{"formula": "rhombohedral PbBrI", "sg": "No. 166", "case": "-1% equibiaxial strain in (0001)", "xc": "rVV10", "strain energy [meV atom⁻¹]": 0.643, "average in-plane stress (tensile positive) [GPa]": -0.267}
{"formula": "orthorhombic Cu2SiS3", "sg": "No. 36", "case": "under uniaxial strain of -2% in the [100] direction", "xc": "LDA", "strain energy [meV atom⁻¹]": 2.509, "σ_uniaxial (tensile > 0) [GPa]": -2.389}